{"formula": "SiO2(101) (α-cristobalite, 4.9 single silanols/nm²)", "case": "band of the antisymmetric Si-O stretch of O bonded to two Si (one mode per cell) at the reacting site before the step O-SiMe3* + GaMe3 → O-GaMe2* + SiMe4 (earlier: SiMe3(NMe2) binds at O-H and loses NMe2 as HNMe2), simulation cell of 1.6 nm²", "xc": "DFT (PBEsol)", "remark": "such values missed their lab check in r2SCAN+rVV10", "harmonic frequency ω [1/cm]": 1055}